DFT results

- Ge5C [P21, no. 4]: r2SCAN (remark: doubtful: it relaxed to a cell whose proportions differ from the given one's by over 8%) enthalpy of formation 0.59 eV atom⁻¹